First-principles data

When Zn4SSe2Te in I-42m is calculated with DFT (PBE), the orientationally averaged effective hole mass (harmonic average) is 0.242 m_e.

When a sheet of HfS2 (two layers, turned 180°, S over Hf) is calculated with PBE+D3(BJ), the a is 3.606 Å, the average nearest-neighbour interatomic distance is 2.539 Å, the thickness between the outermost atoms is 8.768 Å and the centre-to-centre interlayer spacing is 5.860 Å.

We ran DFT (PBE) on IrNi3 in R-3m and found that its average volume per atom is 12.2 Å³/atom.

When Co2NiIrAl4 in P4/mmm (1 + 1 superlattice) is calculated with DFT (PBEsol), the electronic density of states near the Fermi level (within about 0.4 eV) is 0.483 states/eV per atom and the DOS spin polarization near EF is 1.22 %.

We ran DFT (PBE) on MnCrRhCo in P4/nmm (1 + 1 superlattice) and found that its electronic density of states near the Fermi level (within about 0.4 eV) is 0.907 states/eV per atom, its DOS spin polarization near EF is 67.25 % and its largest local spin magnetic moment μ_spin is 3.160 μ_B.

We ran PBE+U on BaSrMn2O6 in P-3m1 (2 + 2 superlattice) (remark: not the ground state) and found that its largest local spin magnetic moment μ_spin is 3.011 μ_B.

We ran HSE06@PBE on CsKSn2I6 in P4/mmm (2 + 2 superlattice) and found that its calculated band gap Eg is 0.86 eV.

We ran GW (G0W0 from PBE) on AlBNP in P3m1 and found that its calculated band gap Eg is 2.23 eV.